Calculated properties

Q: What does r2SCAN give for an O vacancy with added 2 F near the interface of amorphous SiO2 on amorphous InGaZnO4 (model 2) (6.6 Å deep in a-InGaZnO4, measured from interface 1) (remark: one site in one model; a nearby site is lower; a lower state of another sort isn't counted; a lower structure may be missing; not checked against measurements)?
A: The energy change on passivation, atoms exchanged with F2 molecules, Fermi level at midgap of amorphous InGaZnO4 (negative if exothermic) is -7.40 eV and the E_pass for passivation with 2 HF molecules and H2 evolution, negative if exothermic, E_F = midgap of amorphous InGaZnO4 is -1.77 eV.

Q: What does HSE06 give for an O vacancy with added 2 F near the interface of amorphous Al2O3 on amorphous InGaZnO4 (5.1 Å into the amorphous Al2O3 from interface 1) (remark: one site in one model; a nearby site is lower; a lower state of another sort isn't counted; a lower structure may be missing; not checked against measurements)?
A: The energy change on passivation, atoms exchanged with F2 molecules, Fermi level at midgap of amorphous InGaZnO4 (negative if exothermic) is -5.98 eV and the E_pass for passivation with 2 HF molecules and H2 evolution, negative if exothermic, E_F = midgap of amorphous InGaZnO4 is -0.17 eV.

Q: What does HSE06 give for an O vacancy with added 2 F near the interface of SiO2 on Si(001) (model 2) (0.2 Å deep in a-SiO2, measured from interface 1) (remark: one site in one model; not checked against measurements)?
A: The energy of the passivation reaction with respect to free F2 molecules, for a Fermi level at the center of the Si bandgap (negative values exothermic) is -8.67 eV and the passivation reaction energy (negative if exothermic) from 2 HF, releasing H2 (Fermi level at mid-gap of Si) is -2.86 eV.

Task: estimate the HISS result for V_O + 2 F near the a-HfO2/a-InGaZn4O7 interface (2.7 Å deep in a-InGaZn4O7, measured from interface 1) (remark: one site in one model; includes a wider rearrangement of the stack; a lower structure may be missing; not checked against measurements).
Answer: energy change on passivation, atoms exchanged with F2 molecules, Fermi level at midgap of amorphous InGaZn4O7 (negative if exothermic) -5.55 eV and E_pass for passivation with 2 HF molecules and H2 evolution, negative if exothermic, E_F = midgap of amorphous InGaZn4O7 0.53 eV

Q: What does HISS give for V_O + 2 F near the a-HfO2/a-InGa3Zn2O8 interface (0.7 Å deep in a-InGa3Zn2O8, measured from interface 1) (remark: one site in one model; a nearby site is lower; a lower state of another sort isn't counted; a lower structure may be missing; not checked against measurements)?
A: The energy change on passivation, atoms exchanged with F2 molecules, Fermi level at midgap of amorphous InGa3Zn2O8 (negative if exothermic) is -4.53 eV and the E_pass for passivation with 2 HF molecules and H2 evolution, negative if exothermic, E_F = midgap of amorphous InGa3Zn2O8 is 1.55 eV.

Q: What does HISS give for V_O + 2 F near the a-Al2O3/a-InGaZn4O7 interface (6.4 Å deep in a-InGaZn4O7, measured from interface 1) (remark: one site in one model; a lower structure may be missing; not checked against measurements)?
A: The energy change on passivation, atoms exchanged with F2 molecules, Fermi level at midgap of amorphous InGaZn4O7 (negative if exothermic) is -6.27 eV and the E_pass for passivation with 2 HF molecules and H2 evolution, negative if exothermic, E_F = midgap of amorphous InGaZn4O7 is -0.19 eV.